Computed values

r2SCAN predicts that MoO6W (P212121) (element: O) has a mean screening shift of the O 1s core level of 1.09 eV.